1. hexagonal Sc2CSb (P6_3/mmc), (0001) face: r2SCAN meta-GGA surface energy per unit area 1.6 J m⁻²
2. orthorhombic Hg2ZnSe3 (Imm2), (132) face: r2SCAN meta-GGA surface energy per unit area 0.2 J m⁻²
3. monoclinic Tl2Hg3Te4 (C2/c), (001) face: r²SCAN+rVV10 surface energy per unit area 0.3 J m⁻²
4. hexagonal NaSrAs (P-62m), (11-21) face: r2SCAN meta-GGA (remark: may be polar) surface energy per unit area 0.7 J m⁻²
5. ScMgSbTe (P63mc), (10-10) surface: r²SCAN+rVV10 surface energy per unit area 0.7 J m⁻²
6. trigonal Li6ZnGe2 (P3m1), (0001) face: r2SCAN meta-GGA surface energy per unit area 0.5 J m⁻²
7. CeHf3O8 (P1), (1-11) surface: r2SCAN meta-GGA (remark: may be polar) surface energy per unit area 1.4 J m⁻²
8. monoclinic Ba4P2O (P2_1/c), (10-2) face: r2SCAN meta-GGA surface energy per unit area 0.4 J m⁻²
9. ErNiSn4 (Cmmm), (061) surface, no spin: r2SCAN meta-GGA (remark: perhaps lowered by a distortion) surface energy per unit area 0.8 J m⁻²
10. olivine-type Mg2SnS4, (100) face: r2SCAN meta-GGA surface energy per unit area 0.5 J m⁻²
11. cubic dititanium carbide (Ti2C) (Fd-3m), (111) face: r²SCAN+rVV10 surface energy per unit area 2.6 J m⁻²
12. tetragonal Ti2Si (I4/mcm), (332) face: DFT (PBEsol) surface energy per unit area 2.5 J m⁻²
13. rhombohedral Al3O3N (R-3m), (11-23) face: r2SCAN meta-GGA (remark: may be polar) surface energy per unit area 2.5 J m⁻²
14. wurtz-stannite Cu2MgSiSe4, (110) face: r²SCAN+rVV10 surface energy per unit area 0.4 J m⁻²
15. Hg4SeS3 (P-43m), (110) surface: r2SCAN meta-GGA surface energy per unit area 0.2 J m⁻²
16. rhombohedral In2TeSe (R3m), (01-18) face: r2SCAN meta-GGA (remark: may be polar) surface energy per unit area 0.3 J m⁻²